First-principles data

We ran r2SCAN on Ti3PdN (Pm-3m) and found that its colour CIELAB (L*) is 78, its colour CIELAB (a*) is -6, its colour CIELAB (b*) is 6 and its colour CIELAB (C*) is 8.